Calculated properties

At the r2SCAN meta-GGA level, La2Pd2PBiO2 in P4mm shows an E$_f$ of -1.99 eV atom⁻¹.
According to HSE06 hybrid DFT, HgCaBaF$_6$ in Imm2 (remark: doubtful: it includes the strain energy of another functional's geometry) has an E$_f$ of -3.16 eV atom⁻¹.
According to r2SCAN meta-GGA, CuZnInSe3 in Cm has an E$_f$ of -0.64 eV atom⁻¹.
At the optB86b-vdW level, Sc2MoAl3 in R-3m (remark: doubtful: it includes the strain energy of another functional's geometry) shows an E$_f$ of -0.42 eV atom⁻¹.
According to r²SCAN+rVV10, CoAuK$_2$O$_4$ in Pm (remark: doubtful: it includes the strain energy of another functional's geometry) has an E$_f$ of -1.19 eV atom⁻¹.
According to DFT (PBEsol), In5P4Sb in Imm2 has an E$_f$ of -0.16 eV atom⁻¹.
At the r2SCAN meta-GGA level, Hg$_3$PbSeTe$_3$ in R3m shows an E$_f$ of -0.20 eV atom⁻¹.
At the SCAN level, ordered AlAs$_{0.5}$Sb$_{0.5}$ in Pmn2$_1$ shows an E$_f$ of -0.38 eV atom⁻¹.
At the RPA@PBEsol level, AuAgCo$_4$Hf$_2$ in I4/mmm (remark: doubtful: it includes the strain energy of another functional's geometry) shows an E$_f$ of -0.13 eV atom⁻¹.
According to PET-OMAD-S (machine-learned potential), In7PSb6 in I-4m2 has an E$_f$ of -0.07 eV atom⁻¹.
At the DFT-LDA level, Sc$_2$Ba$_2$O$_5$ in C2/m (remark: doubtful: it includes the strain energy of another functional's geometry) shows an E$_f$ of -3.42 eV atom⁻¹.
According to DFT (PBEsol), Cu2Ga2Al in P-3m1 has an E$_f$ of -0.10 eV atom⁻¹.
According to r²SCAN+SOC, CdHg2Cu2Te5 in R3m (remark: doubtful: it includes the strain energy of another functional's geometry) has an E$_f$ of -0.17 eV atom⁻¹.
According to r2SCAN meta-GGA, CrWTiC$_3$ in P3m1 has an E$_f$ of -0.34 eV atom⁻¹.
According to rev-vdW-DF2, AuMg$_3$N in Pm$\bar{3}$m has an E$_f$ of -0.60 eV atom⁻¹.
At the AM05 level, ZnCaSi$_2$ in R$\bar{3}$m shows an E$_f$ of -0.14 eV atom⁻¹.
At the DFT-LDA level, ordered Al$_2$Si$_{0.5}$Ge$_{1.5}$O$_7$ in R$\bar{3}$m (remark: doubtful: it includes the strain energy of another functional's geometry) shows an E$_f$ of -2.50 eV atom⁻¹.
According to TM, ZnPtTi in P$\bar{3}$m1 has an E$_f$ of -0.66 eV atom⁻¹.
At the optB88-vdW level, HfZr3In2 in P-3m1 shows an E$_f$ of -0.23 eV atom⁻¹.
According to PET-OMat-S (machine-learned potential), Au$_2$AgSb$_2$Sn in P$\bar{4}$m2 has an E$_f$ of -0.04 eV atom⁻¹.
According to HSE06 hybrid DFT, MgHfRuCu in F-43m has an E$_f$ of -0.28 eV atom⁻¹.
At the DFT (PBEsol) level, AgScS$_2$ in P$\bar{4}$2$_1$m shows an E$_f$ of -1.24 eV atom⁻¹.
According to r2SCAN meta-GGA, ordered In$_{0.2}$Al$_{0.8}$P$_{0.2}$As$_{0.8}$ in R3m has an E$_f$ of -0.58 eV atom⁻¹.
According to HSE06 hybrid DFT, Zn$_2$AuZr in F$\bar{4}$3m (remark: doubtful: it includes the strain energy of another functional's geometry) has an E$_f$ of -0.38 eV atom⁻¹.
According to r²SCAN+D3(BJ), Al$_2$MgSe$_4$ in R$\bar{3}$m has an E$_f$ of -1.13 eV atom⁻¹.
According to PET-OMat-S (machine-learned potential), NaAlSe2 in C2 has an E$_f$ of -1.04 eV atom⁻¹.
At the DFT (PBEsol) level, LaZrNO2 in I212121 (remark: doubtful: two programs disagree under PBEsol) shows an E$_f$ of -2.85 eV atom⁻¹.
At the r²SCAN+SOC level, CuAgGeSeTe2 in P21 (remark: doubtful: it includes the strain energy of another functional's geometry) shows an E$_f$ of -0.13 eV atom⁻¹.
At the HSE06 hybrid DFT level, ZnPtIrTa in I$\bar{4}$m2 shows an E$_f$ of -0.75 eV atom⁻¹.
According to HSE06 hybrid DFT, La2Y2O in P4/mmm has an E$_f$ of -1.17 eV atom⁻¹.
According to DFT-LDA, In$_2$ScY$_2$ in Immm (remark: doubtful: it includes the strain energy of another functional's geometry) has an E$_f$ of -0.41 eV atom⁻¹.
At the DFT-LDA level, NiZnTa in P6$_3$/mmc shows an E$_f$ of -0.18 eV atom⁻¹.